Calculated properties

* SnHf2SiO8 (C2/m): r2SCAN hole effective mass (harmonic mean over directions) 1.963 m_e
* Y6AlSnC2 (Fm-3m, no. 225): PBEsol Poisson's ratio (Voigt–Reuss–Hill average) 0.186, polycrystalline P-wave velocity 5.896 km s⁻¹, polycrystalline transverse sound velocity 3.662 km s⁻¹, Debye temperature from elastic constants 425.1 K